ordered Si₀.₅Ge₀.₁₂₅Sn₀.₃₇₅ (Pmm2), +1.6% biaxial strain parallel to (010), zero out-of-plane strain / rVV10 / density of electronic states g(E) within roughly 0.2 eV on either side of the Fermi level 0.066 states/eV per atom / energy relative to the unstrained structure 5.569 meV per atom / average in-plane stress (σ_xx + σ_yy)/2 (tensile > 0) 2.006 GPa
CaSrGe (F4̄3m) / r²SCAN / ρ_calc 3.252 g/cm^3 / mean distance to the closest neighbouring atom 3.215 Å / unit-cell edge length a 7.424 Å / average nearest-neighbor distance at the 4-coordinate Sr site 3.215 Å